Simulation summary

With mBEEF, we obtain for rhombohedral GaO₂Pd (space group No. 166) a density of states within about 0.2 eV of the Fermi level of 0.109 states/eV per atom.

Calculations on RhPt (space group P4/nmm) with DFT-PBEsol yield an elastic Debye temperature of 364.3 K.